DFT results

Formula & Symmetry & System & Theory & Remark & Substitutional energy [eV] \\
\hline
CaGa$_4$O$_7$ & C2/c & $\mathrm{Zn_{Ga}}$ center (site 2 of 2), 1 in 8 & PBEsol+D3 & doubtful: it includes the strain energy of another functional's geometry & 3.23 \\
layered hexagonal MgMoN$_2$ & - & $\mathrm{La_{Mo}}$ center, 1 in 8 & LDA & doubtful: it includes the strain energy of another functional's geometry & 6.04 \\
ZrPt$_3$Al$_2$ & P6$_3$/mmc & $\mathrm{Ni_{Al}}$ center, 1 in 12 & GGA-PBEsol & doubtful & 1.43 \\
MgScPd$_4$Ga$_2$ & P4/mmm & $\mathrm{Ag_{Pd}}$ center, 1 in 16 & r2SCAN+rVV10 & doubtful: it includes the strain energy of another functional's geometry & 1.24 \\